According to HSE06 on r2SCAN+rVV10 geometries, CaTiO3 (perovskite, 8 f.u. cell, 4 Bi in place of Ca, 4 Sc in place of Ti) (single quasi-random supercell, zero stress) (remark: not checked against measurements; the perovskite cell's tilts and polarity may come from its cation order) has an energy relative to 0.5 perovskite CaTiO3 + 0.5 perovskite BiScO3 of 103.8 meV per formula unit.